W2NbS4Te2 in No. 8, two-dimensional (2D) nanosheet, N = 2 layers by HSEsol => calculated bandgap 0.0 eV
CoRuScP2 in No. 119, (100)-oriented surface, 5.7 Å slab by DFT-HSE06 => calculated bandgap 0.0 eV